Simulation summary

PBEsol on rescaled r2SCAN geometries gives cleavage through a sheet of P on Cu sites in the (100) plane of copper (Cu) [Fm3̄m, #225] (P areal density 3.92 nm⁻², i.e. 1 per 4 in-plane primitive cells, uncharged cell, interlayer spacing 1.79 Å at the cut) (remark: the same calculation in r2SCAN missed its lab check) a change in relaxed cleavage energy per phosphorus atom (energy of segregation from the crystal to the cleaved surface, negative means embrittlement) of -0.74 eV and a relaxed (W_sep − W_sep,pure)/W_sep,pure of -12.8 %. r2SCAN-D4//ωB97X-D3(BJ) predicts that the gas-phase dissociative ionization e⁻ + Pt(MeCp)Me2(NH2) → PtMe2(NH2) + MeCp⁺ + 2 e⁻ (remark: not checked against measurements; a ground state's spin is unsure) has a thermodynamic threshold energy at 0 K of 10.19 eV. ωB97M-V/C-PCM//B3LYP-D4 predicts that the wet-etch step in which aqueous HF₂⁻ breaks the Sn-O bond of the SnO₂ cluster model Sn(OH)₃-OSn(OH)₃ (with 6 extra explicit water molecules and 1 M etchant, route where the new group first attaches to the metal) (remark: this method missed its lab check; includes the metal's uptake of water; the metal may hold too few waters; forms with a further bridge, which can be much lower, were left out) has an IM3 free energy (ΔG) measured from the separate reactants at 25 °C with a new group other than water attached to the metal before bond cleavage of -130.5 kJ/mol and a Gibbs free energy change from the separated reactants to the product complex at 25 °C of -167.6 kJ/mol. LAK on r2SCAN geometries predicts that an In atom (bonded to 5 O; to 6 O without the defect; 3.42 Å from the defect) at an O vacancy (charge +2; the missing O was bonded to 3 In; nearest metals In at 2.1 Å, In at 2.5 Å, In at 2.8 Å, Zn at 3.0 Å and Zn at 3.3 Å) in amorphous In-Zn oxide (In:Zn = 2:1) (remark: such values missed their lab check, which had only other elements; a learned potential made the glass; includes a lasting rearrangement of the glass) has an indium-115 quadrupolar coupling C_Q of 200 MHz. PBEsol predicts that the band of the O-H stretch of weakly hydrogen-bonded OH bonded to In and Zn (one mode per cell) at the reacting site after the step O-H* + O-SiH2(NEt2)* → (O)2SiH2* + HNEt2 (earlier: SiH2(NEt2)2 binds at O-H and loses NEt2 as HNEt2) on amorphous InGaZnO₄ with 6.9 OH/nm² (in-plane cell area of 1.2 nm²) (remark: such values missed their lab check in r2SCAN+rVV10; one small patch, and a learned potential made the glass; the product may have lower forms) has a harmonic wavenumber of 3509 cm⁻¹. r2SCAN gives the Si_{Al}-N_{O} associate in alpha-alumina (charge-state-specific ground-state geometry) (remark: not checked against measurements) a lowest principal value of the elastic dipole tensor for q = -2, E_F = E_VBM (positive = expansive) of 5.1 eV, an intermediate principal double-force moment of the defect (elastic dipole, positive = expansive), charge -2, Fermi level at the top of the valence band of 26.6 eV and a P_max(q = -2, E_F = E_VBM), largest eigenvalue of the elastic dipole tensor (positive = expansion) of 28.6 eV. PBEsol ΔSCF on r2SCAN+rVV10 geometries gives a Sb atom (in a molecule with no bond to the surface; bonded to 3 O) of intact adsorbed Sb(OEt)3 on α-cristobalite SiO2(101) with 4.9 single silanols per nm² (coverage 0.61 per nm²) (remark: not checked against measurements; less sure, as electrons probably drifted into a level that the hole pulls down) a core-level Sb 3d5/2 binding-energy shift (relative to Sb bonded to 3 O in gaseous Sb(OEt)3) of 0.03 eV. HSE06 on r2SCAN+rVV10 geometries predicts that antipolar orthorhombic (Pbca) ZrO2 with Ti on 12.5% of the cation sites (clamped to the polar phase's (111) plane at -2% biaxial strain, in its own lowest orientation, one quasi-random Zr28Ti4O64 cell) (remark: not checked against measurements) has an offset of the highest occupied level from that of the polar Pca2_1 film, aligned at the anions of -0.12 eV and a conduction band minimum relative to that of the polar Pca21 film (aligned at the anions) of -0.14 eV. BEEF-vdW + harmonic transition-state theory on rescaled rev-vdW-DF2 geometries and vibrations predicts that inward diffusion of O at the TiN(100) surface (1.4 O atoms/nm², from its most stable site on the surface to that up to 2.15 Å deep) (remark: not checked against measurements) has a log₁₀ k (T = 200 °C, k in s⁻¹) of -23.0, a log₁₀ k (T = 300 °C, k in s⁻¹) of -16.8 and a log₁₀ k (T = 400 °C, k in s⁻¹) of -12.5. LAK on r2SCAN geometries predicts that an O atom (bonded to 1 In, 1 Ga and 2 Zn; to 1 Ga and 3 Zn without the defect; 2.42 Å from the defect) at an O vacancy with one H 3.5 Å away (charge -1; as H on metal; the missing O was bonded to 1 Ga and 3 Zn; the metals nearest to the vacant site are Zn at 1.5 Å, Ga at 1.7 Å, Zn at 2.0 Å, In at 3.3 Å and Ga at 3.5 Å) in a-InGaZnO (In:Ga:Zn = 3:2:1) (remark: such values missed their lab check; a learned potential made the glass; metals trap two of the electrons, and in HSE06 such forms are almost never as stable as charge +1) has a ¹⁷O quadrupole coupling constant (C_Q) of 2.27 MHz. r2SCAN predicts that S on C's site at the threading edge (a-type) dislocation in SiC [P63mc] (4H polytype, Burgers vector 1/3⟨11-20⟩, line along [0001], glide plane (1-100), lowest core structure found, one defect per 10.1 Å of line) (remark: not checked against measurements) has a charge transition level ε(+1/0) at the dislocation core, relative to the bulk VBM of 0.95 eV, a Fermi level above the bulk VBM at which the defect in the bulk changes between charge states +2 and +1 of 2.14 eV and a Fermi level above the bulk VBM at which the defect in the bulk changes between charge states +1 and 0 of 2.36 eV. HSE06 ΔSCF gives an Al atom (bonded to 1 O at 1.82 Å, 1 C at 2.04 Å and 2 Al at 2.49 to 2.52 Å; 1.2 Å from the defect's centre; 1.2 Å into the amorphous Al2O3 from the interface at the C face (000-1) of 4H-SiC) at an O vacancy (charge -2; 1.8 Å into the amorphous Al2O3 from the interface at the C face (000-1) of 4H-SiC) in a stack of 4H-SiC(0001) with an overlayer of Al₂O₃ (remark: atoms' shifts narrowly missed their lab check; one small model of the interface; the frozen core made Al's shifts 12% off in test molecules) an Al 2p CLS vs. mean BE inside defect-free a-Al₂O₃ of -4.14 eV.